[rev-vdW-DF2//r2SCAN+rVV10] amorphous SiO2 with Si-bound CH3 groups at an areal density of 4.1 nm⁻², tetrakis(ethylmethylamido)hafnium adsorbed, 1.45 nm² cell (remark: not checked against measurements; one patch of a glass that a learned potential made; the slab may have a lower form): adsorption energy for molecular (undissociated) adsorption, negative if favourable = -0.78 eV
[HSE06-D3(BJ)//r2SCAN+rVV10] a-HfO2 (6.7 OH/nm²), HfCl4 adsorbed on a full inhibitor layer of benzoic acid (bound by PhCOOH + OH* → C7H5O2* + H2O; 5.0 per nm²), 1.19 nm² cell (remark: not checked against measurements; one patch of a glass that a learned potential made): adsorption energy for molecular (undissociated) adsorption, negative if favourable = -0.54 eV
[rev-vdW-DF2//r2SCAN+rVV10] amorphous Al2O3 with 7.2 OH per nm², bis(tert-butylimido)bis(dimethylamido)molybdenum adsorbed on a full inhibitor layer of acetic acid (bound by AcOH + OH* → C2H3O2* + H2O; 5.4 per nm²), 1.11 nm² cell (remark: not checked against measurements; crowded by its periodic images; one patch of a glass that a learned potential made; the reference layer relaxed to a lower form; the slab has a lower form): adsorption energy for molecular (undissociated) adsorption, negative if favourable = -0.73 eV
[optB88-vdW//r2SCAN+rVV10] clean TiN (100) facet, bis(ethylcyclopentadienyl)ruthenium adsorbed on a full inhibitor layer of p-toluidine (bound by toluidine → C7H8N* + ½ H2; 5.6 per nm²), 1.78 nm² cell (remark: not checked against measurements): adsorption energy for molecular (undissociated) adsorption, negative if favourable = -0.75 eV
[r2SCAN+rVV10] clean ruthenium (0001) surface, tetrakis(dimethylamido)hafnium adsorbed on a full inhibitor layer of 1,3-diisopropylimidazol-2-ylidene (bound by IiPr → C9H15N2* + ½ H2; 1.9 per nm²), less one molecule per cell,, 1.57 nm² cell (remark: not checked against measurements; it binds more strongly between the inhibitors): adsorption energy for molecular (undissociated) adsorption, negative if favourable = -1.23 eV
[rev-vdW-DF2//r2SCAN+rVV10] clean tungsten (110) surface, (cyclopentadienyl)trimethoxohafnium adsorbed on a full inhibitor layer of aniline (bound by aniline → C6H6N* + ½ H2; 2.7 per nm²), 1.48 nm² cell (remark: not checked against measurements): adsorption energy for molecular (undissociated) adsorption, negative if favourable = -0.76 eV
[rev-vdW-DF2//r2SCAN+rVV10] amorphous Si3N4 with 4.3 NH2 and 4.3 NH per 100 Å² of surface, bis(ethylcyclopentadienyl)ruthenium adsorbed on a full inhibitor layer of 1,2-ethanedithiol (bound by ethanedithiol + NH2* → C2H5S2* + NH3; 3.4 per nm²), 1.16 nm² cell (remark: not checked against measurements; crowded by its periodic images; one patch of a glass that a learned potential made; the reference layer relaxed to a lower form; the slab has a lower form): adsorption energy for molecular (undissociated) adsorption, negative if favourable = -0.70 eV
[r2SCAN+rVV10] clean copper (111) surface, tricarbonyl(trimethylenemethane)ruthenium adsorbed on a full inhibitor layer of thiophene (bound by thiophene → C4H3S* + ½ H2; 4.7 per nm²), less one molecule per cell,, 1.48 nm² cell (remark: not checked against measurements; the inhibitors move aside, over an unknown barrier): adsorption energy for molecular (undissociated) adsorption, negative if favourable = -0.55 eV
[rev-vdW-DF2//r2SCAN+rVV10] rutile SnO2(110), hydroxylated (terminal OH: 4.7 nm⁻², bridging OH: 4.7 nm⁻²), HfCl4 adsorbed, 1.29 nm² cell (remark: not checked against measurements; sensitive to the slab's thickness): adsorption energy for molecular (undissociated) adsorption, negative if favourable = -1.42 eV
[HSE06-D3(BJ)//r2SCAN+rVV10] Si(110):H with one Si–H bond per top-layer atom, tricarbonyl(2,3-dimethylbutadiene)ruthenium adsorbed, 1.25 nm² cell (remark: not checked against measurements): adsorption energy for molecular (undissociated) adsorption, negative if favourable = -0.54 eV
[ωB97M-V//r2SCAN+rVV10] hydroxylated (-111) surface of monoclinic ZrO2, with 4.5 bridging OH groups per nm², bis(acetylacetonato)dicarbonylruthenium adsorbed, 1.33 nm² cell (remark: not checked against measurements; crowded by its periodic images; includes a rearrangement of the surface; the adsorbed molecule has a nearly broken bond): adsorption energy for molecular (undissociated) adsorption, negative if favourable = -2.26 eV
[rev-vdW-DF2//r2SCAN+rVV10] wurtzite CoO(0001) with 5.7 bridging OH per nm² (a model of cobalt's native oxide), carrying the product of Mo(CO)6 → Mo(CO)5* + CO, H2 adsorbed, 1.40 nm² cell (remark: not checked against measurements; this method nearly closes the oxide's gap): adsorption energy for molecular (undissociated) adsorption, negative if favourable = -0.08 eV